* monoclinic Cu<sub>2</sub>MgSe<sub>6</sub>Sr<sub>2</sub>Zr (P2<sub>1</sub>/c), (10-1) surface, against: TiO2: band alignment (HSE06, as a correction to r²SCAN) (remark: about 1.0 eV more on a face of like energy) barrier for holes from rutile TiO2 by HSE06 -3.70 eV, limiting barrier from rutile TiO2 by HSE06 -3.70 eV